DFT results

DD-PBE0 on HSE06 geometries run on β-Ga2O3 in C2/m, Fe on Ga's site next to Zr on Ga's site, charge +1, spin 5/2, on the Ga site with 6 O at a mean 2.00 Å and the Ga site with 6 O at a mean 2.00 Å, about C1 symmetry, nucleus: Ga with 4 O at 1.83 to 1.86 Å, 3.29 Å from the atom with the most spin finished: CQ(⁶⁹Ga) = 13.6 MHz, integrated spin magnetization in the atom's Voronoi volume = 0.006 electrons
DD-PBE0 on HSE06 geometries run on wurtzite gallium nitride, Ge_Ga–Cd_Ga pair, charge +1, spin 1/2, about C1 symmetry, nucleus: Ga with 4 N at 1.93 to 1.97 Å, 5.16 Å from the atom with the most spin finished: CQ(⁶⁹Ga) = 4.14 MHz, integrated spin magnetization in the atom's Voronoi volume = 0.003 electrons